Computed values

r²SCAN run on orthorhombic Sc₂RhPd₅ (Pbam) finished: plasma frequency = 3.85 eV, rms Fermi velocity = 3.36 ×10⁵ m/s, resistivity times mean free path = 12.3 ×10⁻¹⁶ Ω m², lowest plasma frequency = 3.51 eV, highest plasma frequency = 4.31 eV, resistivity times mean free path along best axis = 9.74 ×10⁻¹⁶ Ω m²
r2SCAN+rVV10 run on monoclinic Ag₂AuBr₆ (P2₁/c) finished: plasma frequency = 1.55 eV, rms Fermi velocity = 2.88 ×10⁵ m/s, resistivity times mean free path = 59.2 ×10⁻¹⁶ Ω m², lowest plasma frequency = 0.15 eV, highest plasma frequency = 2.28 eV, resistivity times mean free path along best axis = 27.5 ×10⁻¹⁶ Ω m²
r²SCAN run on tetragonal Ta₄NiAs (I422) finished: plasma frequency = 3.27 eV, rms Fermi velocity = 3.61 ×10⁵ m/s, resistivity times mean free path = 17.2 ×10⁻¹⁶ Ω m², lowest plasma frequency = 2.58 eV, highest plasma frequency = 4.33 eV, resistivity times mean free path along best axis = 9.90 ×10⁻¹⁶ Ω m²
r²SCAN run on NaPd4P2 (Cmmm) finished: plasma frequency = 4.16 eV, rms Fermi velocity = 5.52 ×10⁵ m/s, resistivity times mean free path = 16.9 ×10⁻¹⁶ Ω m², lowest plasma frequency = 3.69 eV, highest plasma frequency = 4.66 eV, resistivity times mean free path along best axis = 13.9 ×10⁻¹⁶ Ω m²
r2SCAN+rVV10 run on rhombohedral VS₂ (vanadium(IV) sulfide) (R3̄m) finished: plasma frequency = 0.78 eV, rms Fermi velocity = 1.83 ×10⁵ m/s, resistivity times mean free path = 187 ×10⁻¹⁶ Ω m², lowest plasma frequency = 0.38 eV, highest plasma frequency = 0.91 eV, resistivity times mean free path along best axis = 138 ×10⁻¹⁶ Ω m²
r2SCAN+U run on monoclinic W₂O₅ (tungsten(V) oxide) (P2/m) finished: plasma frequency = 3.35 eV, rms Fermi velocity = 6.61 ×10⁵ m/s, resistivity times mean free path = 31.8 ×10⁻¹⁶ Ω m², lowest plasma frequency = 0.22 eV, highest plasma frequency = 5.78 eV, resistivity times mean free path along best axis = 10.8 ×10⁻¹⁶ Ω m²
r2SCAN+rVV10 run on monoclinic Sb₃TeSe₆ (P2₁/m) finished: plasma frequency = 1.77 eV, rms Fermi velocity = 6.27 ×10⁵ m/s, resistivity times mean free path = 113 ×10⁻¹⁶ Ω m², lowest plasma frequency = 0.26 eV, highest plasma frequency = 3.02 eV, resistivity times mean free path along best axis = 40.8 ×10⁻¹⁶ Ω m²
r²SCAN run on orthorhombic Ba₅Mg₂Zn (Pbam) finished: plasma frequency = 1.55 eV, rms Fermi velocity = 2.08 ×10⁵ m/s, resistivity times mean free path = 46.0 ×10⁻¹⁶ Ω m², lowest plasma frequency = 1.29 eV, highest plasma frequency = 1.79 eV, resistivity times mean free path along best axis = 35.2 ×10⁻¹⁶ Ω m²
r²SCAN run on tetragonal SrTiPt₂Al (I4̄m2) finished: plasma frequency = 2.99 eV, rms Fermi velocity = 2.62 ×10⁵ m/s, resistivity times mean free path = 15.8 ×10⁻¹⁶ Ω m², lowest plasma frequency = 2.08 eV, highest plasma frequency = 3.36 eV, resistivity times mean free path along best axis = 12.6 ×10⁻¹⁶ Ω m²
r²SCAN run on monoclinic Au₇Zn₂Ga (C2/c) finished: plasma frequency = 5.97 eV, rms Fermi velocity = 9.31 ×10⁵ m/s, resistivity times mean free path = 13.6 ×10⁻¹⁶ Ω m², lowest plasma frequency = 5.67 eV, highest plasma frequency = 6.28 eV, resistivity times mean free path along best axis = 12.4 ×10⁻¹⁶ Ω m²
r²SCAN run on tetragonal Sc₄TiN₄ (I4/m) finished: plasma frequency = 3.07 eV, rms Fermi velocity = 3.80 ×10⁵ m/s, resistivity times mean free path = 22.3 ×10⁻¹⁶ Ω m², lowest plasma frequency = 2.28 eV, highest plasma frequency = 3.40 eV, resistivity times mean free path along best axis = 20.1 ×10⁻¹⁶ Ω m²
r²SCAN run on tetragonal HfFe₂P₂ (I4/mmm) finished: plasma frequency = 4.25 eV, rms Fermi velocity = 4.68 ×10⁵ m/s, resistivity times mean free path = 13.1 ×10⁻¹⁶ Ω m², lowest plasma frequency = 3.78 eV, highest plasma frequency = 5.05 eV, resistivity times mean free path along best axis = 9.80 ×10⁻¹⁶ Ω m²
r²SCAN run on ScAu2Sb (P4/mmm) finished: plasma frequency = 5.13 eV, rms Fermi velocity = 7.00 ×10⁵ m/s, resistivity times mean free path = 14.4 ×10⁻¹⁶ Ω m², lowest plasma frequency = 4.80 eV, highest plasma frequency = 5.29 eV, resistivity times mean free path along best axis = 14.3 ×10⁻¹⁶ Ω m²
r²SCAN run on Y2TiGaN (P4/mmm) finished: plasma frequency = 2.00 eV, rms Fermi velocity = 2.89 ×10⁵ m/s, resistivity times mean free path = 37.5 ×10⁻¹⁶ Ω m², lowest plasma frequency = 1.86 eV, highest plasma frequency = 2.26 eV, resistivity times mean free path along best axis = 29.9 ×10⁻¹⁶ Ω m²
r²SCAN run on tetragonal Y₅Si₂Sb (I4/mcm) finished: plasma frequency = 1.91 eV, rms Fermi velocity = 2.29 ×10⁵ m/s, resistivity times mean free path = 33.0 ×10⁻¹⁶ Ω m², lowest plasma frequency = 1.84 eV, highest plasma frequency = 2.05 eV, resistivity times mean free path along best axis = 28.5 ×10⁻¹⁶ Ω m²
r²SCAN run on orthorhombic ScCoSn₃ (Cmmm) finished: plasma frequency = 3.31 eV, rms Fermi velocity = 4.37 ×10⁵ m/s, resistivity times mean free path = 21.1 ×10⁻¹⁶ Ω m², lowest plasma frequency = 1.89 eV, highest plasma frequency = 3.99 eV, resistivity times mean free path along best axis = 14.6 ×10⁻¹⁶ Ω m²